DFT-r2SCAN gives 4H-SiC (P63mc) doped with 7.6×10²⁰ cm⁻³ Al (1.56% of the Si sublattice) (periodic array of neutral dopants, site beside 4 C (hexagonal), at the undoped r2SCAN lattice, site symmetry 3m) (remark: not checked against measurements; another form is close in energy, and other methods may prefer it) a ⟨d_NN⟩ around Al of 1.975 Å, a shortest bond length around Al of 1.974 Å, a longest bond length around Al of 1.975 Å, a deviation of the aluminum position from the ideal site of 0.01 Å, an average nearest-neighbor distance of the replaced atom in the undoped crystal of 1.888 Å and a mean normal strain (ε_xx + ε_yy + ε_zz)/3 on freeing the cell of 0.088 %.
DFT-r2SCAN predicts that Al-doped 3C-SiC (F-43m) with 6.25% of the Si sites substituted (3.0×10²¹ cm⁻³) (regular array of uncharged dopant atoms, r2SCAN-optimized cell of the undoped host, site point group -43m) (remark: not checked against measurements) has a ⟨d_NN⟩ around Al of 1.975 Å, a deviation of the aluminum position from the ideal site of 0.00 Å and an average nearest-neighbor distance of the replaced atom in the undoped crystal of 1.887 Å.
DFT-r2SCAN predicts that aluminum-doped SiGe (F-43m) with a dopant concentration of 3.7×10²⁰ atoms/cm³ (1.56% of the silicon replaced) (ordered alloy, periodic neutral dopants on -43m-symmetry sites, pristine r2SCAN cell) (remark: not checked against measurements) has a ⟨d_NN⟩ around Al of 2.436 Å, a deviation of the aluminum position from the ideal site of 0.00 Å and an average nearest-neighbor distance of the replaced atom in the undoped crystal of 2.402 Å.
DFT-r2SCAN predicts that heavily Al-doped In2O3 (Ia-3) with 1.56% substitution on the In sublattice (4.8×10²⁰ cm⁻³) (periodic array of neutral dopants, site beside 6 O, at the undoped r2SCAN lattice, site symmetry -3) (remark: not checked against measurements; another form is close in energy, and other methods may prefer it) has a ⟨d_NN⟩ around Al of 1.986 Å, a deviation of the aluminum position from the ideal site of 0.00 Å, an average nearest-neighbor distance of the replaced atom in the undoped crystal of 2.183 Å, a mean normal strain (ε_xx + ε_yy + ε_zz)/3 on freeing the cell of -0.194 %, a solute lattice expansion coefficient (linear strain per solute number density) of -4.06 Å^3 and a computed strain-induced band-gap shift (dopant lattice strain only) of 0.033 eV.